{"formula": "AlBN2", "sg": "R3m", "case": "-1% biaxial strain in the (0001) plane", "xc": "DFT (PBEsol)", "frequency of the lowest Γ-point optical mode (negative values denote imaginary frequencies) [cm⁻¹]": 300.1}
{"formula": "hexagonal close-packed aluminium", "xc": "rev-vdW-DF2", "frequency of the lowest Γ-point optical mode (negative values denote imaginary frequencies) [cm⁻¹]": 124.1}